| Formula | Space group | System | Method | Remark | Result |
|---|---|---|---|---|---|
| wurtzite ZnO | P63mc | N on O's site, charge +2, spin 1/2, about Cs symmetry, nucleus: Zn with 4 O at 1.97 to 1.99 Å, 5.01 Å from the atom with the most spin, mean of 2 alike | DD-PBE0 on HSE06 geometries | this charge is never the stable one | quadrupole coupling constant of ⁶⁷Zn 3.14 MHz; Voronoi atomic spin population ρ 0.001 electrons |
| InGaZnO4 (IGZO) | P2/m, monoclinic | defect pair of an aluminum substitutional on gallium and a gallium vacancy, Ga and Zn ordered in rows, charge -2, spin 1/2, about Cs symmetry, nucleus: Zn with 5 O at 1.99 to 2.08 Å, 2.08 Å from the atom with the most spin, mean of 2 alike | HSE06 hybrid DFT | the sign means little, as η is near 1 | quadrupole coupling constant of ⁶⁷Zn -20.5 MHz; asymmetry parameter η 0.92 |